Simulation summary

Formula & Functional & Remark & Activation energy for diffusion along [4$\bar{5}$10] (including any defect formation energy) [eV] \\
\hline
Ta diffusion along the Σ7 (21-30)[0001] symmetric tilt grain boundary in hcp Ru & PBEsol & the same calculation in r2SCAN missed its lab check & 4.37 \\